Computed values

formula  symmetry  system  functional  result
BaFePdP₂  #22  on the lattice of BaFeNiP2  optB88-vdW  DOS within ~0.4 eV of EF 0.745 states/eV per atom
Mn3Cu5  P2/m  on the lattice of Mn3Pd5  HSE  DOS within ~0.4 eV of EF 0.313 states/eV per atom; maximum site-projected spin moment 4.458 Bohr magnetons
TaCoS₅  #63  -  LDA  DOS within ~0.4 eV of EF 0.727 states/eV per atom
Ir₂CoPdSi₂  #156  -3% biaxial strain in the (0001) plane  GGA-PBEsol  DOS within ~0.4 eV of EF 0.630 states/eV per atom; DOS spin polarization near EF -28.94 %; maximum site-projected spin moment 1.256 Bohr magnetons; strain energy 29.71 meV atom⁻¹; average in-plane stress (tensile positive) -11.78 GPa